According to HSE, TlYTe2 in R3m has a ρ of 6.466 g cm⁻³, a mean nearest-neighbor separation of 3.190 angstrom, a lattice constant a of 4.421 angstrom, a lattice parameter c of 24.97 angstrom and a mean distance between the yttrium site and the 6 closest atoms of 3.093 angstrom. In the lab, TlYTe2 (α-NaFeO2 type, R-3m) shows a density of 6.49 g/cm³ (X-ray density).

According to GFN1-xTB (tight binding), PtS in P42/m (-4.5% uniaxial strain along [110], other dimensions held) has a strain energy Es of 21.52 meV atom⁻¹ and an applied uniaxial stress (σ > 0 for tension) of -8.904 GPa.

At the HSE level, CaTi2N3 in Immm, no. 71 shows a cell volume per atom of 11.7 Å³/atom.

At the GGA-PBEsol level, La2PdCu in Amm2, no. 38 shows a ν_VRH of 0.396, a vL (polycrystal) of 3.213 km s⁻¹, a polycrystalline shear wave velocity of 1.335 km s⁻¹ and a Debye temperature from elastic wave velocities of 155.2 K.

At the PET-MAD-S 1.6 (machine-learned potential) level, Hf2ZnAl3 in R-3m, no. 166 shows a ΔEf of -0.49 eV per atom.

At the r²SCAN level, NiGa2Se4 in P-42m, no. 111 shows a ΔEf of -0.54 eV per atom.

At the WC level, InAl2NP2 in I-4m2, no. 119 (remark: doubtful: the gap is so narrow that the bands may be inverted) shows an average electron effective mass of 0.07 mₑ.

At the r²SCAN level, Ag3Cd2BiO6 in C2/m (-2% biaxial strain in the (010) plane) shows a maximum distance from Bi to its first-shell neighbors of 2.118 angstrom and a strain component in the direction normal to (010) of 2.260 %.